According to r2SCAN, YCu2Si2 (I4/mmm) has a ΔEf of -0.63 eV atom⁻¹.
At the HSE06 level, PbY2I2 (P-3m1) shows a computed direct gap Eg^dir of 0.92 eV.
According to r2SCAN+rVV10, NaAlS2 (Pna21) has a static dielectric constant of 6.8.
According to r2SCAN+rVV10, Ba2BiSbF2 (P-4m2) has a crystal density of 6.09 g/cc, an energy of cohesion of 4.39 eV atom⁻¹ and a Fermi-level density of states of 0.22 per eV per atom.
According to r2SCAN, from the Fermi surface, Th3Pt4 (I-43d) has a mean free-carrier plasma frequency ωpl of 3.12 eV.
According to r2SCAN+rVV10 with independent particles and HSE06's gap, Ag2Te3 (C2) (gap: HSE06, wavelength: 2000, thickness: 500) has a variation of the optical absorption onset with polarisation of 0.16 eV, an abs. coeff. (2000 nm) of 0.00 per μm, a photovoltaic efficiency limit for an absorber thickness of 500 nm of 23.4 % and an ion-clamped dielectric constant within the independent-particle approximation (IPA) of 17.90.
At the r2SCAN level, TiMnFeCo (F-43m) shows a cell volume per atom of 12.5 Å³ per atom.
At the r2SCAN level, SbPO4 (P21/m) shows a highest hole effective mass in any crystal direction of 2.42 m0, an energy separation to the next band at the valence band maximum of 0.04 eV, a closest approach in energy of the next band to the lowest conduction band in the vicinity of the CBM of 0.00 eV, a minimum energy spacing between the highest and second-highest valence bands near the band edge of 0.00 eV, an abs(Ec↑ − Ec↓) of 0.00 eV and an abs(Ev↑ − Ev↓) of 0.00 eV.